Computed values

According to rev-vdW-DF2, H2 on Ta-ended bare θ-TaN(0001) (coverage 1.12 per nm², reacted: split into 2 × H (on Ta), 1 H-H bond opened) (remark: the same calculation in r2SCAN+rVV10 missed its lab check; the surface is metastable, as it has a lower form) has a reactive adsorption energy from the gas (negative if exothermic) of -2.59 eV.
At the r2SCAN+rVV10 level, TiCl4 adsorbed on bare Ti(0001) (coverage 0.84 per nm², reacted: split into TiCl3 (on Ti) and Cl (on Ti), 1 Ti-Cl bond opened) (remark: this method missed its lab check; the slab's magnetism is unchecked; the slab's magnetism is probably much exaggerated; other products may be lower) shows a reactive adsorption energy from the gas (negative if exothermic) of -5.59 eV.
According to vdW-DF2, SOCl2 on unpassivated, bare Ir(111) (coverage 0.98 per nm², reacted: split into SO (on Ir) and 2 × Cl (on Ir), 2 S-Cl bonds opened) (remark: the same calculation in r2SCAN+rVV10 missed its lab check) has a reactive adsorption energy from the gas (negative if exothermic) of -3.24 eV.
According to r2SCAN+rVV10, W(CO)6 on unpassivated, bare W(110) (coverage 0.88 per nm², reacted: split into WC5O5 (on W) and CO (on W), 1 W-C bond opened) (remark: this method missed its lab check; other products may be lower) has a reactive adsorption energy from the gas (negative if exothermic) of -5.89 eV.
According to rev-vdW-DF2//r2SCAN+rVV10, HF adsorbed on bare β-Si3N4(10-10) (coverage 0.76 per nm², reacted: split into F (on Si) and H (on N), 1 F-H bond opened) (remark: not checked against measurements; other products may be lower) has a reactive adsorption energy from the gas (negative if exothermic) of -4.45 eV.
According to rev-vdW-DF2, HBr adsorbed on Ru(0001), with a quarter layer of O in hcp hollows (2×2) (coverage 0.99 per nm², reacted: split into Br (on Ru) and H (on Ru), 1 Br-H bond opened) (remark: not checked against measurements; other products may be lower) has a reactive adsorption energy from the gas (negative if exothermic) of -1.83 eV.
According to HSE06-D3//r2SCAN+rVV10, NH(ads) on surface-fluorinated α-phase Al2O3(0001) with 15.3 bridging F per 100 Å² (coverage 0.73 per nm², reacted: NHF (with F from the surface, on Al)) (remark: not checked against measurements; other products may be lower) has a reactive adsorption energy from the gas (negative if exothermic) of -0.41 eV.
At the rev-vdW-DF2 level, GeH4 on unpassivated, bare Mo(110) (coverage 0.89 per nm², reacted: split into GeH (on Mo) and 3 × H (on Mo), 3 Ge-H bonds opened) (remark: the same calculation in r2SCAN+rVV10 missed its lab check) shows a reactive adsorption energy from the gas (negative if exothermic) of -4.11 eV.
According to rev-vdW-DF2//r2SCAN+rVV10, GaCl3 adsorbed on hydroxylated wurtzite ZnO(0001), with 5.6 bridging OH per nm² (coverage 0.92 per nm², reacted: split into GaCl2 (on O and Zn) and Cl (on Zn), 1 Ga-Cl bond opened) (remark: not checked against measurements; the slab has an unscreened polarization field; counts from the monomer, though the vapour can be largely dimers; other products may be lower) has a reactive adsorption energy from the gas (negative if exothermic) of -3.68 eV.
According to r2SCAN+rVV10, CF2 adsorbed on Si(100)-(2×1), with one Cl on each dimer atom (coverage 0.85 per nm², reacted: its C on 2 Si, inserted into a surface bond, and in the surface 1 Si-Si bond opened) (remark: not checked against measurements; other products may be lower) has a reactive adsorption energy from the gas (negative if exothermic) of -2.28 eV.
At the vdW-DF2 level, H2Se adsorbed on bare Rh(111) (coverage 1.01 per nm², reacted: split into Se (on Rh) and 2 × H (on Rh), 2 Se-H bonds opened) (remark: the same calculation in r2SCAN+rVV10 missed its lab check; other products may be lower) shows a reactive adsorption energy from the gas (negative if exothermic) of -2.67 eV.
At the rev-vdW-DF2//r2SCAN+rVV10 level, InMe3 adsorbed on bare AlN(10-10) (coverage 1.08 per nm², reacted: split into InCH3 (on N) and 2 × CH3 (on Al), 2 In-C bonds opened) (remark: not checked against measurements; other products may be lower) shows a reactive adsorption energy from the gas (negative if exothermic) of -2.65 eV.
At the r2SCAN+rVV10 level, SiCl4 adsorbed on bare diamond(100), with symmetric dimers (2×1) (coverage 0.99 per nm², reacted: split into SiCl3 (on C) and Cl (on C), 1 Si-Cl bond opened) (remark: this method missed its lab check; other products may be lower) shows a reactive adsorption energy from the gas (negative if exothermic) of -2.04 eV.
At the HSE06-D3//r2SCAN+rVV10 level, Cl2 adsorbed on α-cristobalite SiO2(101) with 4.9 Si-CH3 per nm² (coverage 0.61 per nm², reacted: split into CH3Cl (with CH3 from the surface, unbound) and Cl (on Si), 1 Cl-Cl bond opened) (remark: not checked against measurements; other products may be lower) shows a reactive adsorption energy from the gas (negative if exothermic) of -2.39 eV.
At the HSE06-D3//r2SCAN+rVV10 level, H2O/hydroxylated bixbyite Y2O3(111), bridging OH density 3.1 nm⁻² (coverage 0.52 per nm², reacted: split into OH (on Y) and H (on O), 1 O-H bond opened) (remark: not checked against measurements; other products may be lower) shows a reactive adsorption energy from the gas (negative if exothermic) of -1.12 eV.
At the vdW-DF2 level, Cl2 adsorbed on TiN(111), with a full layer of O in the places of the next N (coverage 1.08 per nm², reacted: split into 2 × Cl (on Ti), 1 Cl-Cl bond opened) (remark: not checked against measurements; an idealized termination; other products may be lower) shows a reactive adsorption energy from the gas (negative if exothermic) of -4.69 eV.
According to r2SCAN+rVV10, Cl2 adsorbed on a bare TiSi2 (C54) (001) slab (coverage 0.64 per nm², reacted: split into 2 × Cl (on Ti), 1 Cl-Cl bond opened) (remark: not checked against measurements; the thin slab distorts; the surface is metastable, as it has a lower form) has a reactive adsorption energy from the gas (negative if exothermic) of -6.03 eV.
According to vdW-DF2, SiH(NMe2)3 adsorbed on bare RuAl(110) (coverage 1.00 per nm², reacted: split into SiC6H18N3 (on Ru) and H (on Ru), 1 Si-H bond opened) (remark: the same calculation in r2SCAN+rVV10 missed its lab check; other products may be lower) has a reactive adsorption energy from the gas (negative if exothermic) of -1.45 eV.
At the vdW-DF2 level, O2 on unpassivated, bare Co(0001) (coverage 1.19 per nm², reacted: split into 2 × O (on Co), 1 O-O bond opened) (remark: the same calculation in r2SCAN+rVV10 missed its lab check; other products may be lower) shows a reactive adsorption energy from the gas (negative if exothermic) of -5.20 eV.
According to r2SCAN+rVV10, HCl adsorbed on bare monoclinic HfO2(-111) (coverage 0.76 per nm², reacted: split into Cl (on Hf) and H (on O), 1 Cl-H bond opened) (remark: not checked against measurements) has a reactive adsorption energy from the gas (negative if exothermic) of -2.21 eV.
At the rev-vdW-DF2//r2SCAN+rVV10 level, GaMe3 adsorbed on fluorinated rutile SnO2(110), with 4.7 terminal F and 4.7 bridging F per nm² (coverage 0.78 per nm², reacted: split into GaCH3 (on F and O) and C2H6 (unbound), 2 Ga-C bonds opened and 1 C-C bond formed) (remark: not checked against measurements; electrons probably enter the slab's conduction band, so it's sensitive to the cell and method; depends on the slab's thickness; other products may be lower) shows a reactive adsorption energy from the gas (negative if exothermic) of -3.22 eV.
At the HSE06-D3//r2SCAN+rVV10 level, TiCl4 on a clean Ge(111) slab with a (2×2) adatom–rest-atom structure (coverage 0.60 per nm², reacted: split into TiCl3 (on Ge) and Cl (on Ge), 1 Ti-Cl bond opened) (remark: the same calculation in r2SCAN+rVV10 missed its lab check; other products may be lower) shows a reactive adsorption energy from the gas (negative if exothermic) of -1.45 eV.
At the vdW-DF2 level, HCl on unpassivated, bare Ni(100) (coverage 1.04 per nm², reacted: split into Cl (on Ni) and H (on Ni), 1 Cl-H bond opened) (remark: the same calculation in r2SCAN+rVV10 missed its lab check; other products may be lower) shows a reactive adsorption energy from the gas (negative if exothermic) of -1.45 eV.
At the ωB97M-V//r2SCAN+rVV10 level, ZnEt2 adsorbed on bare Si0.5Ge0.5(100), with buckled dimers (p(2×2)) (coverage 0.82 per nm², reacted: split into ZnC2H5 (on Ge) and C2H5 (on Si), 1 Zn-C bond opened) (remark: the same calculation in r2SCAN+rVV10 missed its lab check; one random arrangement of the alloy; other products may be lower) shows a reactive adsorption energy from the gas (negative if exothermic) of -3.00 eV.